First-principles data

DFT-r2SCAN predicts that hexagonal WMo<sub>2</sub>N<sub>3</sub> (P6<sub>3</sub>/mmc, no. 194) (pressure: 7.5 GPa) has a calculated band gap of 0.00 eV.

WC gives orthorhombic GeHf<sub>2</sub>O<sub>6</sub> (C222, no. 21) ((100) plane strained biaxially by +1.5%, remaining dimensions unchanged) a calculated band gap of 4.32 eV.

DFT-HSE06 gives TiGe (F-43m) (on the lattice of SnGe) a calculated band gap of 0.85 eV.

optB86b-vdW gives monoclinic HfTi<sub>3</sub>Si<sub>2</sub>Ge<sub>2</sub> (Pm, no. 6) a calculated band gap of 0.00 eV.

DFT-PBEsol gives orthorhombic Au<sub>3</sub>Ag<sub>3</sub>Sn<sub>2</sub> (Pmm2, no. 25) (ε = +1.6% along [010], all other strain components zero) a calculated band gap of 0.00 eV.

HSEsol gives monoclinic Ti<sub>4</sub>N<sub>4</sub>SO (Cm, no. 8) (shear strain of +4.5% between the [100] and [010] directions) a calculated band gap of 2.67 eV.

r2SCAN+rVV10 gives ScSbSeTe2 (Cm) a calculated band gap of 0.27 eV.

HSE06@PBE predicts that La2O3 (P-3m1) has a calculated band gap of 5.69 eV. Experimentally, it has a band gap of 6.0 eV (approximate).